Crystal	Space group	Theory	Calculated band gap [eV]
dichlorine tetroxide	P212121, orthorhombic	r2SCAN+D4	3.6
MoSbSe2	P3m1, trigonal	HSE06 hybrid DFT	1.6